DFT results

α-cristobalite SiO$_{2}$(101) surface with 4.9 single silanol groups per nm², band of the Si-O stretch of OH bonded to Si (mixed with the motion of the slab's own bonds; bend of OH bonded to Si; the higher in wavenumber of 2 such; 6 modes per cell) at the reacting site after the step Hf-O-H* + HfCl4 → Hf-O-HfCl3* + HCl (earlier: HfCl4 binds at O-H and loses Cl as HCl, then H2O replaces the grafted group's Cl with OH, releasing HCl (three times)), in-plane cell area of 1.6 nm² by rev-vdW-DF2 (remark: such values missed their lab check in r2SCAN+rVV10; the product may have lower forms) => ω$_{harm}$ (intensity-weighted mean) 949 cm-1